We ran G0W0 from r2SCAN, with the vacuum from r2SCAN on a Ca2SnO4(111) slab [Pbam, orthorhombic] and found that its ionisation energy by G0W0 at the most stable face is 6.88 eV and its electron affinity by G0W0 at the most stable face is 1.70 eV.

We ran r²SCAN on a Ta2O5(105) slab [I-4m2, tetragonal] and found that its surface energy is 1.0 J/m².

We ran r2SCAN+rVV10 on CuGaGe2P4 [I-4, tetragonal] and found that its bulk modulus is 94 GPa.

We ran rev-vdW-DF2 on WTeSe [C2/m] and found that its density is 9.09 g/cm³, its energy above competing phases is 16 meV/atom and its states at Fermi level is 0.25 per eV per atom.

When Ca8Gd15AuO32 [C2/m] is calculated with HSE06, the calculated least direct gap is 3.79 eV.

We ran r²SCAN on TiRh3Al2 [C2/m] and found that its bulk modulus is 214 GPa.

When Cd3Zn7Cl16 [P21/m] is calculated with DD-r2SCANH with spin-orbit coupling, the excess of the least direct gap over the band gap by DD-r2SCANH is 0.36 eV.

We ran r²SCAN on Ti2TaAl2C2 [R-3m, rhombohedral] and found that its bulk modulus is 154 GPa.

When a MnAg3In2(010) slab [Pm, monoclinic] is calculated with GGA-PBEsol, the surface energy is 0.8 J/m².

We ran r²SCAN on Ba3HfNb4O15 [P4bm, tetragonal] (remark: no self-trapped carrier was found) and found that its electron self-trapping energy is 0.00 eV.

When Ca5TeS4 [R-3m] (elements: metals) is calculated with r²SCAN (remark: another defect is cheaper), the energy of the cheapest swap of two unlike atoms is 9.56 eV.

When cubic antiperovskite Ca3AuN is calculated with GGA-PBEsol, the bulk modulus is 60 GPa.